Computed values

We ran RPBE at r2SCAN's lattice on the complex formed by interstitial nitrogen and niobium incorporated on the hafnium sublattice in monoclinic hafnium dioxide [P21/c] (charge state +4, C1 symmetry) and found that its mean N–O distance (defect N to 3 O neighbours) is 1.430 angstrom.